DFT results

We ran PET-OMat-S (machine-learned potential) on a neutral Fe-on-Hf antisite (next to 12 Fe, 3 Hf and 1 Zr) in Hf2ZrTaFe8 in P3m1 (36-atom cell, from the pure elements) and found that its formation energy is 1.06 eV.
When a substitutional B impurity at the Be site (site 1 of 2) in Be2MgTe3 in Cc, monoclinic (site fraction 1/12) is calculated with r²SCAN, the a-axis lattice constant is 7.223 Å, the b is 12.65 Å, the length of lattice vector c is 7.185 Å, the average distance from the dopant site to its 4 nearest neighbors is 2.434 Å and the lattice volume change on a per-atom basis is -0.321 %.